formula & space group & case & functional & remark & result \\
\hline
MgTeS3 & R3c & - & r2SCAN+rVV10 & - & density ρ 3.65 g/cc; formation energy with respect to competing phases 100 meV/atom; energy of cohesion 3.29 eV atom⁻¹ \\
AgAlTe2 & P-4m2 & carriers: holes & a thermal average over PBEsol's bands (fitted to HSE06's, with spin-orbit coupling) & - & HSE06 hole conductivity mass m*_cond 0.432 m₀ \\
V2WO6 & P42/mnm & - & Boltzmann equation in r2SCAN+U & - & fraction of the lattice thermal conductivity from wave-like tunneling at 300 K in r2SCAN with a Hubbard U correction 6 %; mean fractional phonon linewidth ⟨Γ/ω⟩ at T = 300 K from r²SCAN+U 1.9 % \\
Cs4Mg3Br4Cl6 & Cmce & - & HSE06 & - & theoretical band gap 5.8 eV \\
SiB4As3 & P-43m & gap: HSE06 & an index that was given by hand & with an index that was given by hand & reticle-induced offset in best focus between two pitches 13.5 nm; absorber thickness for OD = 3 at λ = 193 nm 30 nm; contrast for dense lines and spaces on the mask 90.1 %; Re(ñ) of the film at 193 nm 1.02; extinction coefficient k of the film at 193 nm 3.61 \\
Ca4CrRhV2O12 & P-1 & - & r2SCAN+U & - & lowest optical phonon frequency 120 cm^-1 \\
Ca2Cu3O5 & Cmmm & - & r2SCAN+U & - & shear modulus G 51 GPa; modulus of elasticity 135 GPa \\
CuS (210) surface & F-43m & - & r2SCAN & - & workfunction 5.8 eV \\
MoTe2 & R-3m & temperature: 600, carriers: electrons, doping: 19 & phonons at Γ and the response to a field (r2SCAN+rVV10) & - & static dielectric constant ε_s (AMSET input) 16.3; effective polar-optical-phonon (POP) energy 32 meV \\
NiPtS2 & P42/m & (352) surface, no spin & r2SCAN & - & workfunction 5.5 eV \\
NaScTi2O6 & R3 & - & PBE0 & - & net magnetic moment μ 0.0 μ_B/atom \\
Ti3Al7C2 & P-3m1 & - & r2SCAN & - & ρ_ph(300 K) along the most conductive axis 9.91 μΩ cm; resistivity anisotropy ρ_max/ρ_min 8.17; electrical resistivity due to phonon scattering at 77 K, calculated with Ziman's formula and the r2SCAN functional 1.53 μΩ cm; temperature coefficient of the phonon-limited resistivity at 300 K in r2SCAN 0.396 % per K; τ_Drude (300 K, r2SCAN) 10.6 fs; plasma energy ħω_p (r2SCAN) 5.74 eV \\
Ag3VSe4 (100) surface & P-43m & - & r2SCAN & may be polar & surface formation energy 0.4 J m⁻² \\
Ir3Sn3Ge4 & Im-3m & - & HSE06 & - & theoretical band gap 0.0 eV \\
ReB3 (0001) surface & P-6m2 & - & r2SCAN & - & surface formation energy 3.2 J m⁻² \\
InGa2As3 & I-4m2 & temperature: 300 & Boltzmann equation in r2SCAN+rVV10 & - & direction-averaged lattice thermal conductivity κ_L at 300 K from dispersion-corrected r2SCAN 20.0 W m-1 K-1; κ_lat along the lowest-conductivity axis (T = 300 K, BTE, r²SCAN) 14.99 W m-1 K-1; lattice thermal conductivity anisotropy ratio κ_max/κ_min at 300 K (BTE, r2SCAN) 1.50; average relative linewidth ⟨Γ/ω⟩ at 300 K from the r2SCAN phonon Boltzmann equation 0.69 %; fractional contribution of intermode tunnelling to κ_ph at T = 300 K from the phonon Boltzmann equation in r2SCAN 0.42 % \\